First-principles data

According to r²SCAN+rVV10 + transition-state theory with a kT/h prefactor, threefold-coordinated Si atom bonded to two N and one O, close to the Si2N2O/Si(001) interface (3.5 Å into the amorphous Si2N2O from interface 1, total charge 0, reaction: Si-H + H′2 → Si-H′ + HH′) (remark: one path at one site in one model; not checked against measurements) has a log10 of the zero-point-energy-corrected forward reaction frequency in Hz (s⁻¹) at 125 °C of -10.7, a log10 of the zero-point-energy-corrected forward reaction frequency in Hz (s⁻¹) at 400 °C of -0.8, a log10 kr (s⁻¹, ZPE-corrected, T = 125 °C) of -19.4 and a log10 kr (s⁻¹, ZPE-corrected, T = 400 °C) of -6.0.
According to r²SCAN + transition-state theory with a kT/h prefactor, a silicon dangling bond back-bonded to three oxygen atoms near the interface of SiO2 with Si0.5Ge0.5(001) coherently strained to Si (3.6 Å into the amorphous SiO2 from interface 2, total charge +1, reaction: Si-H + H on an anion → bare Si + H2) (remark: one path at one site in one model; the same calculation in HSE06 missed its lab check) has a log10 of the zero-point-energy-corrected forward reaction frequency in Hz (s⁻¹) at 125 °C of 6.1, a log10 of the zero-point-energy-corrected forward reaction frequency in Hz (s⁻¹) at 400 °C of 9.1, a log10 kr (s⁻¹, ZPE-corrected, T = 125 °C) of 8.8 and a log10 kr (s⁻¹, ZPE-corrected, T = 400 °C) of 10.7.
At the r²SCAN+rVV10 + transition-state theory with a kT/h prefactor level, a Ga dangling bond (back-bonds to two As and one O) near Al2O3 on In0.5Ga0.5As(001) with a cation-terminated surface (0.5 Å into the In0.5Ga0.5As from interface 1, the upper cation-terminated (001) face of In0.5Ga0.5As against Al2O3, total charge 0, reaction: Ga• + H2O → Ga-OH + H) (remark: one path at one site in one model; the released atom ends up bonded, not free; the reactants have a lower arrangement; not checked against measurements) shows a log10 of the zero-point-energy-corrected forward reaction frequency in Hz (s⁻¹) at 125 °C of 3.4 and a log10 of the zero-point-energy-corrected forward reaction frequency in Hz (s⁻¹) at 400 °C of 7.5.
At the r²SCAN + transition-state theory with a kT/h prefactor level, regular silicon-silicon bond near the interface of SiO2 on Si(001) (0.2 Å into the amorphous SiO2 from interface 2, total charge 0, reaction: Si-Si + HCl → Si-Cl + H-Si) (remark: one path at one site in one model; an end point may not be fully relaxed; more than one step, with one saddle converged; not checked against measurements) shows a log10 of the zero-point-energy-corrected forward reaction frequency in Hz (s⁻¹) at 125 °C of -19.3 and a log10 of the zero-point-energy-corrected forward reaction frequency in Hz (s⁻¹) at 400 °C of -5.9.
According to HSE06 + transition-state theory with a kT/h prefactor, near-interface V_O in a HfO2/SiO2/Si(001) heterostructure (0.7 Å into the amorphous SiO2 from interface 1, the upper (001) face of Si against SiO2, total charge 0, reaction: Si-Si + HF → Si-F + H-Si) (remark: one path at one site in one model; an end point may not be fully relaxed; the path dips below its start; the reactants have a lower arrangement; not checked against measurements) has a log10 of the zero-point-energy-corrected forward reaction frequency in Hz (s⁻¹) at 125 °C of 0.2 and a log10 of the zero-point-energy-corrected forward reaction frequency in Hz (s⁻¹) at 400 °C of 5.7.
At the HISS + transition-state theory with a kT/h prefactor level, an O vacancy near the interface of amorphous Al2O3 on amorphous InGa3Zn2O8 (5.1 Å into the amorphous Al2O3 from interface 2, total charge +1, reaction: H in the O vacancy → the vacancy + H on a nearby anion) (remark: one path at one site in one model; not checked against measurements) shows a log10 of the zero-point-energy-corrected forward reaction frequency in Hz (s⁻¹) at 125 °C of -12.3 and a log10 of the zero-point-energy-corrected forward reaction frequency in Hz (s⁻¹) at 400 °C of -1.8.
At the HSE06 + transition-state theory with a kT/h prefactor level, an O vacancy near the interface of GeO2 on Ge(001) (0.6 Å into the amorphous GeO2 from interface 1, total charge 0, reaction: Ge-Ge + H2 → Ge-H + H-Ge) (remark: one path at one site in one model; the bonds that change differ from those named; may include a change elsewhere in the stack; not checked against measurements) shows a log10 of the zero-point-energy-corrected forward reaction frequency in Hz (s⁻¹) at 125 °C of -0.3, a log10 of the zero-point-energy-corrected forward reaction frequency in Hz (s⁻¹) at 400 °C of 5.3, a log10 kr (s⁻¹, ZPE-corrected, T = 125 °C) of -9.8 and a log10 kr (s⁻¹, ZPE-corrected, T = 400 °C) of -0.3.
At the HSE06 + transition-state theory with a kT/h prefactor level, near-interface regular Hf–O bond, a-HfO2 on a-In3GaZn2O8 (1.7 Å into the amorphous HfO2 from interface 2, total charge 0, reaction: Hf-O + H2 → Hf-H + H-O) (remark: one path at one site in one model; not checked against measurements) shows a log10 of the zero-point-energy-corrected forward reaction frequency in Hz (s⁻¹) at 125 °C of -1.5, a log10 of the zero-point-energy-corrected forward reaction frequency in Hz (s⁻¹) at 400 °C of 4.6, a log10 kr (s⁻¹, ZPE-corrected, T = 125 °C) of 6.9 and a log10 kr (s⁻¹, ZPE-corrected, T = 400 °C) of 9.6.
According to HSE06 + transition-state theory with a kT/h prefactor, V_O near the Al2O3/GaN(0001) interface (4.7 Å into the amorphous Al2O3 from interface 2, the N face, (000-1), of GaN against Al2O3, total charge +1, reaction: H in the O vacancy → the vacancy + H on a nearby anion) (remark: one path at one site in one model; not checked against measurements) has a log10 of the zero-point-energy-corrected forward reaction frequency in Hz (s⁻¹) at 125 °C of -26.7, a log10 of the zero-point-energy-corrected forward reaction frequency in Hz (s⁻¹) at 400 °C of -10.3, a log10 kr (s⁻¹, ZPE-corrected, T = 125 °C) of 10.7 and a log10 kr (s⁻¹, ZPE-corrected, T = 400 °C) of 11.9.
At the HSE06 + transition-state theory with a kT/h prefactor level, a regular indium–oxygen bond near the interface of amorphous SiO2 deposited on amorphous InGaZnO4 (model 2) (0.2 Å into the amorphous SiO2 from interface 2, total charge 0, reaction: In-O + H2O → In-OH + H-O) (remark: one path at one site in one model; the bonds that change differ from those named; the reactants have a lower arrangement; not checked against measurements) shows a log10 of the zero-point-energy-corrected forward reaction frequency in Hz (s⁻¹) at 125 °C of 3.8 and a log10 of the zero-point-energy-corrected forward reaction frequency in Hz (s⁻¹) at 400 °C of 7.7.
At the HISS + transition-state theory with a kT/h prefactor level, an N dangling bond (backed by two Si and one Ga) near the interface of Si3N4 on the polar faces of GaN (1.5 Å into the amorphous Si3N4 from interface 1, the Ga face, (0001), of GaN against Si3N4, total charge 0, reaction: N-H + H′2 → N-H′ + HH′) (remark: one path at one site in one model; not checked against measurements) shows a log10 of the zero-point-energy-corrected forward reaction frequency in Hz (s⁻¹) at 125 °C of -5.8, a log10 of the zero-point-energy-corrected forward reaction frequency in Hz (s⁻¹) at 400 °C of 2.1, a log10 kr (s⁻¹, ZPE-corrected, T = 125 °C) of -5.8 and a log10 kr (s⁻¹, ZPE-corrected, T = 400 °C) of 2.1.
At the r²SCAN + transition-state theory with a kT/h prefactor level, oxygen vacancy (V_O) close to the interface between amorphous HfO2 and amorphous InGaZnO4 (1.1 Å into the amorphous HfO2 from interface 1, total charge +1, reaction: H in the O vacancy → the vacancy + H on a nearby anion) (remark: one path at one site in one model; may include a change elsewhere in the stack; not checked against measurements) shows a log10 of the zero-point-energy-corrected forward reaction frequency in Hz (s⁻¹) at 125 °C of -20.0 and a log10 of the zero-point-energy-corrected forward reaction frequency in Hz (s⁻¹) at 400 °C of -6.3.
According to r²SCAN + transition-state theory with a kT/h prefactor, oxygen vacancy (V_O) close to the interface between amorphous HfO2 and amorphous SiO2 (0.8 Å into the amorphous SiO2 from interface 1, total charge +1, reaction: H in the O vacancy → the vacancy + H on a nearby anion) (remark: one path at one site in one model; not checked against measurements) has a log10 of the zero-point-energy-corrected forward reaction frequency in Hz (s⁻¹) at 125 °C of -0.5, a log10 of the zero-point-energy-corrected forward reaction frequency in Hz (s⁻¹) at 400 °C of 5.2, a log10 kr (s⁻¹, ZPE-corrected, T = 125 °C) of -6.4 and a log10 kr (s⁻¹, ZPE-corrected, T = 400 °C) of 1.7.
At the HSE06 + transition-state theory with a kT/h prefactor level, regular silicon-silicon bond near the interface of Si4O5N2 on Si(001) (1.0 Å into the Si from interface 1, total charge 0, reaction: among the atoms of Si-Si + HCl, a step that breaks Si-Si and Cl-H and forms Si-H, Si-Cl and Si-H) (remark: one path at one site in one model; a more direct path may be much lower; not checked against measurements) shows a log10 of the zero-point-energy-corrected forward reaction frequency in Hz (s⁻¹) at 125 °C of -1.6, a log10 of the zero-point-energy-corrected forward reaction frequency in Hz (s⁻¹) at 400 °C of 4.6, a log10 kr (s⁻¹, ZPE-corrected, T = 125 °C) of 2.6 and a log10 kr (s⁻¹, ZPE-corrected, T = 400 °C) of 7.1.
According to r²SCAN + transition-state theory with a kT/h prefactor, a regular In-O bond near the interface of amorphous HfO2 on amorphous InGaZn4O7 (0.7 Å into the amorphous InGaZn4O7 from interface 2, total charge 0, reaction: among the atoms of In-O + HF, a step that breaks Ga-F, Zn-O, Zn-O, Zn-O, O-Hf, Hf-O, Hf-O and O-H and forms Zn-F, Zn-O, Zn-O, O-Hf, O-Hf, Hf-O, Hf-O and O-H) (remark: one path at one site in one model; a more direct path may be much lower; an end point may not be fully relaxed; may include a change elsewhere in the stack; more than one step, with one saddle converged; not checked against measurements) has a log10 of the zero-point-energy-corrected forward reaction frequency in Hz (s⁻¹) at 125 °C of -0.5, a log10 of the zero-point-energy-corrected forward reaction frequency in Hz (s⁻¹) at 400 °C of 5.2, a log10 kr (s⁻¹, ZPE-corrected, T = 125 °C) of 1.5 and a log10 kr (s⁻¹, ZPE-corrected, T = 400 °C) of 6.4.
According to HISS + transition-state theory with a kT/h prefactor, a Si dangling bond (backed by three Si, a centre of the Pb family) near the interface of SiO2/Si0.75Ge0.25(110) interface with the Si0.75Ge0.25 strained to Si (0.7 Å into the Si0.75Ge0.25 from interface 2, total charge +1, reaction: Si-H + H on an anion → bare Si + H2) (remark: one path at one site in one model; the H2 is bound to the site; an end point may not be fully relaxed; the same calculation in HSE06 missed its lab check) has a log10 of the zero-point-energy-corrected forward reaction frequency in Hz (s⁻¹) at 125 °C of 6.6 and a log10 of the zero-point-energy-corrected forward reaction frequency in Hz (s⁻¹) at 400 °C of 9.4.
According to HSE06 + transition-state theory with a kT/h prefactor, oxygen vacancy (V_O) close to the interface between amorphous Al2O3 and amorphous In3GaZn2O8 (0.4 Å into the amorphous In3GaZn2O8 from interface 1, total charge +2, reaction: H in the O vacancy + H on a nearby anion → the vacancy + H2) (remark: one path at one site in one model; not checked against measurements) has a log10 of the zero-point-energy-corrected forward reaction frequency in Hz (s⁻¹) at 125 °C of 0.5, a log10 of the zero-point-energy-corrected forward reaction frequency in Hz (s⁻¹) at 400 °C of 5.8, a log10 kr (s⁻¹, ZPE-corrected, T = 125 °C) of 6.5 and a log10 kr (s⁻¹, ZPE-corrected, T = 400 °C) of 9.4.
At the RPBE + transition-state theory with a kT/h prefactor level, a carbon dangling bond (C on a top-layer Si site, with three C neighbors) near the interface between SiO2 and the polar faces of 4H-SiC (model 4) (0.9 Å into the 4H-SiC from interface 1, the Si face, (0001), of 4H-SiC against SiO2, total charge 0, reaction: C• + HCl → C-Cl + H) (remark: one path at one site in one model; not checked against measurements) shows a log10 of the zero-point-energy-corrected forward reaction frequency in Hz (s⁻¹) at 125 °C of -2.6 and a log10 of the zero-point-energy-corrected forward reaction frequency in Hz (s⁻¹) at 400 °C of 3.9.
According to HSE06+D3(BJ) + transition-state theory with a kT/h prefactor, a regular Hf-O bond near the interface of amorphous HfO2 on monolayer WSe2 (2.4 Å into the amorphous HfO2 from interface 1, total charge 0, reaction: Hf-O + H2O → Hf-OH + H-O) (remark: one path at one site in one model; not checked against measurements) has a log10 of the zero-point-energy-corrected forward reaction frequency in Hz (s⁻¹) at 125 °C of 0.8 and a log10 of the zero-point-energy-corrected forward reaction frequency in Hz (s⁻¹) at 400 °C of 6.0.
According to r²SCAN + transition-state theory with a kT/h prefactor, oxygen vacancy (V_O) close to the interface between amorphous Al2O3 and amorphous InGaZn4O7 (1.0 Å into the amorphous InGaZn4O7 from interface 1, total charge +1, reaction: H in the O vacancy → the vacancy + H on a nearby anion) (remark: one path at one site in one model; not checked against measurements) has a log10 of the zero-point-energy-corrected forward reaction frequency in Hz (s⁻¹) at 125 °C of -7.8, a log10 of the zero-point-energy-corrected forward reaction frequency in Hz (s⁻¹) at 400 °C of 0.9, a log10 kr (s⁻¹, ZPE-corrected, T = 125 °C) of -3.1 and a log10 kr (s⁻¹, ZPE-corrected, T = 400 °C) of 3.7.
According to RPBE + transition-state theory with a kT/h prefactor, oxygen vacancy (V_O) close to the interface between amorphous La2O3 and amorphous SiO2 (1.8 Å into the amorphous La2O3 from interface 1, total charge 0, reaction: the O vacancy + H2 → 2 H on its cations) (remark: one path at one site in one model; a lower spin state wasn't relaxed; not checked against measurements) has a log10 of the zero-point-energy-corrected forward reaction frequency in Hz (s⁻¹) at 125 °C of 9.9 and a log10 of the zero-point-energy-corrected forward reaction frequency in Hz (s⁻¹) at 400 °C of 11.4.
At the r²SCAN+rVV10 + transition-state theory with a kT/h prefactor level, a •N=Si2 center near the Si3N4 interface with polar Al0.25Ga0.75N surfaces (3.3 Å into the amorphous Si3N4 from interface 2, the N face, (000-1), of Al0.25Ga0.75N against Si3N4, total charge 0, reaction: N• + H2 → N-H + H) (remark: one path at one site in one model; the released atom ends up bonded, not free; more than one step, with one saddle converged; the reactants have a lower arrangement; not checked against measurements) shows a log10 of the zero-point-energy-corrected forward reaction frequency in Hz (s⁻¹) at 125 °C of 9.5 and a log10 of the zero-point-energy-corrected forward reaction frequency in Hz (s⁻¹) at 400 °C of 11.1.
According to HISS + transition-state theory with a kT/h prefactor, oxygen vacancy (V_O) close to the interface between amorphous HfO2 and amorphous In2O3 (2.0 Å into the amorphous HfO2 from interface 1, total charge +2, reaction: H in the O vacancy + H on a nearby anion → the vacancy + H2) (remark: one path at one site in one model; the H2 is bound to the site; not checked against measurements) has a log10 of the zero-point-energy-corrected forward reaction frequency in Hz (s⁻¹) at 125 °C of -0.3 and a log10 of the zero-point-energy-corrected forward reaction frequency in Hz (s⁻¹) at 400 °C of 5.3.
According to HSE06 + transition-state theory with a kT/h prefactor, a Si dangling bond (backed by two Ge and one O) near the interface of HfO2/SiO2 on Si0.75Ge0.25(001) strained to Si (0.4 Å into the Si0.75Ge0.25 from interface 4, the lower (001) face of Si0.75Ge0.25 against SiO2, total charge 0, reaction: among the atoms of Si-H + HCl, a step that breaks Si-H, O-H and Hf-Cl and forms Si-Cl and H-H) (remark: one path at one site in one model; a more direct path may be much lower; not checked against measurements) has a log10 of the zero-point-energy-corrected forward reaction frequency in Hz (s⁻¹) at 125 °C of -14.1 and a log10 of the zero-point-energy-corrected forward reaction frequency in Hz (s⁻¹) at 400 °C of -2.9.